Computed values

[r2SCAN+D3(BJ)] Sc2Si (P-3m1, #164): density of states within about 0.2 eV of the Fermi energy = 1.008 states/eV per atom, mean Fermi speed = 2.147 10⁵ m/s
[LDA (VWN)] LaH2Br (R-3m): computed lowest direct bandgap = 2.568 eV
[WC] YMgAl4 (F-43m, #216): density of states within about 0.2 eV of the Fermi energy = 0.704 states/eV per atom
[r²SCAN] Sr2CdSb2 (Cmc21): computed Eg = 1.05 eV
[BEEF-vdW] RbKCd2As2 (P-3m1): atomic volume = 33.4 Å³ per atom
[TM] Be4Se3S (Amm2): computed Eg = 2.72 eV
[HSE06] RbBiSeTe (R3m): computed lowest direct bandgap = 1.933 eV
[PBEsol] Ga3AlPAs3 (Pmm2, #25), (001) in-plane biaxial strain of -3%: strain energy per atom = 15.74 meV atom⁻¹, average in-plane stress (σxx + σyy)/2 (tensile > 0) = -3.954 GPa